Calculated properties

At the r2SCAN molecular dynamics level, the recoil ejection of O from the surface of clean Ge(100)-p(2×2) buckled-dimer surface after addition of 0.8 O atoms per nm² (outward normal impulse on an outermost oxygen atom bound to the surface via 2 germanium neighbors, recoil energy 7.036 eV, one trajectory in a 1.28 nm² simulation cell at 0 K) shows a kinetic energy of the oxygen atom's motion normal to the surface at 82.37 fs into the trajectory of 0.48 eV.